formula & system & functional & remark & 0 K thermochemical threshold energy [eV] \\
\hline
gas-phase dissociative electron attachment e⁻ + AlBr3(OMe2) → AlBr2(OMe2) + Br⁻ & - & r2SCAN-D4//ωB97X-D3(BJ) & not checked against measurements & 1.13 \\
the gas-phase dissociative electron attachment e⁻ + InMe2(vinyl) → InMe2 + C2H3⁻ & - & PBE0-D3(BJ)//ωB97X-D3(BJ) & not checked against measurements & 2.42 \\
Cl⁻ formation from gaseous BCl2(AsH3) by electron-induced ion-pair dissociation, leaving BCl(AsH3)⁺ & - & r2SCAN-D4//ωB97X-D3(BJ) & not checked against measurements & 7.66 \\
polar dissociation of an isolated ZrCl(NH2)2 molecule to ZrCl(NH2)⁺ and NH2⁻ by electron impact & - & CCSD(T)//ωB97X-D3(BJ) & not checked against measurements & 10.48 \\
gas-phase electron-impact dissociative ionization HfCl3(NiPr2) + e⁻ → NiPr2⁺ (rearranged) + HfCl3 + 2e⁻ & - & r2SCAN-D4//ωB97X-D3(BJ) & not checked against measurements & 9.36 \\
dissociative electron ionisation of an isolated GaHCl2 molecule into GaCl2⁺, atomic hydrogen and 2 outgoing electrons & - & B2GP-PLYP-D3(BJ)//ωB97X-D3(BJ) & not checked against measurements & 11.31 \\
gas-phase dissociative ionization e⁻ + AlF3(py) → AlF3 + pyridine⁺ + 2 e⁻ & py: pyridine & ωB97M-V//ωB97X-D3(BJ) & not checked against measurements & 10.95 \\
gas-phase dissociative electron attachment e⁻ + MoCp2Br2 → MoCp2Br⁻ + Br & - & ωB97M-V//ωB97X-D3(BJ) & not checked against measurements & 1.16 \\
gas-phase dissociative ionization e⁻ + Rh(acac)(C4H6) → Rh(C4H6) + acac⁺ (rearranged) + 2 e⁻ & acac: acetylacetonato, ligand: butadiene & PBE0-D3(BJ)//ωB97X-D3(BJ) & not checked against measurements & 12.66 \\
dissociative electron ionisation of an isolated SnOF2 molecule into SnOF⁺, atomic fluorine and 2 outgoing electrons & - & CCSD(T)//ωB97X-D3(BJ) & not checked against measurements; a ground state's spin is unsure & 13.80 \\
gas-phase dissociative electron attachment e⁻ + OiPr → iPr⁻ + O & parent molecule: isopropoxyl radical & PBE0-D3(BJ)//ωB97X-D3(BJ) & not checked against measurements & 4.30 \\
gas-phase dissociative ionization e⁻ + SiBr(OMe)2 → SiBr(OMe)⁺ + OCH3 + 2 e⁻ & - & ωB97M-V//ωB97X-D3(BJ) & not checked against measurements & 11.69 \\
reaction Ru(O2CH)(g) + e⁻ → Ru⁺(g) + O2CH⁻(g) + e⁻ & - & ωB97M-V//ωB97X-D3(BJ) & not checked against measurements; an atom's spin-orbit lowering may be too small & 7.41 \\
TaBr⁻ + Br dissociation channel of electron attachment to an isolated TaBr2 molecule & - & B2GP-PLYP-D3(BJ)//ωB97X-D3(BJ) & not checked against measurements; includes a large, rough spin-orbit shift; a ground state's spin is unsure & 3.24 \\
the gas-phase ion-pair formation e⁻ + Al(nPr)Cl2 → Al(nPr)Cl⁺ + Cl⁻ + e⁻ & - & PBE0-D3(BJ)//ωB97X-D3(BJ) & not checked against measurements & 8.04 \\
the gas-phase dissociative electron attachment e⁻ + GaMe2(nBu) → GaMe2 + nBu⁻ & - & r2SCAN-D4//ωB97X-D3(BJ) & not checked against measurements & 3.00 \\